DFT results

Calculations on an O atom (bonded to 1 In, 1 Ga and 1 Zn; 3.67 Å from the defect) at interstitial H (charge +1; as a hydroxyl; nearest metals Zn at 2.4 Å, In at 2.5 Å, Zn at 2.6 Å, Ga at 3.3 Å and Ga at 3.7 Å) in amorphous InGaZnO4 of low density (4.75 g/cm³) with LAK on r2SCAN geometries (remark: such values missed their lab check; a learned potential made the glass) yield an electric quadrupole coupling constant C_Q of the O-17 nucleus of 5.05 MHz.